Simulation summary

Within r2SCAN+rVV10, SnO2 (100) covered by ZnPdF6 (0001) is found to have a work of separation per unit area of 0.549 J m-2, a shortest interatomic distance across the interface of 1.94 Å and an interface dipole Δ of 2.94 eV.

Within r2SCAN+rVV10, GaP (110) covered by TiNb3O6 (10-11) is found to have a work of separation per unit area of 0.917 J m-2, a shortest interatomic distance across the interface of 1.97 Å and an interface dipole Δ of -0.977 eV.

trigonal SiO2 (01-11) covered by cubic HfO2 (110), fit 2 was studied in r2SCAN+rVV10, where its work of separation per unit area equals 1.93 J m-2, its shortest interatomic distance across the interface equals 1.63 Å and its interface dipole Δ equals -1.63 eV.

rhombohedral LaAlO3 (0001) covered by BaSiO3 (001) was studied in r2SCAN+rVV10, where its work of separation per unit area equals 1.05 J m-2, its shortest interatomic distance across the interface equals 2.42 Å and its interface dipole Δ equals -0.696 eV.

Within r2SCAN+rVV10, Ru (0001) covered by Hf2Si (211), fit 2 is found to have a work of separation per unit area of 4.80 J m-2, a shortest interatomic distance across the interface of 2.34 Å and a CPD of -0.869 eV.

ZnAl2S4 (111) covered by InN (0001)A was studied in r2SCAN+rVV10, where its work of separation per unit area equals 3.20 J m-2 and its shortest interatomic distance across the interface equals 1.90 Å.

Fm-3m NaBr(100) on P63/mmc Na3P(0001) was studied in r2SCAN+rVV10, where its work of separation per unit area equals 0.326 J m-2, its shortest interatomic distance across the interface equals 2.80 Å and its interface dipole Δ equals 0.512 eV.

monoclinic HfO2 (10-1) covered by ZnTe (110) was studied in r2SCAN+rVV10, where its work of separation per unit area equals 0.489 J m-2, its shortest interatomic distance across the interface equals 1.94 Å and its interface dipole Δ equals 0.116 eV.